DFT results

Within RPBE at r2SCAN's lattice, fluorine substituting for oxygen in InGaZnO₄ [No. 10] (ordered rows of Ga and Zn, defect charge +1, Cs point symmetry) is found to have a bond length r(F–Zn) in the defect centre of 2.131 Å.